DFT results

Mg3 O12 Sc2 Si3 in Ia-3d by G0W0 from r²SCAN => calculated min. direct gap (G0W0, incl. SOC) 7.73 eV, calculated minimum direct gap minus fundamental gap from G0W0 with spin-orbit coupling 0.00 eV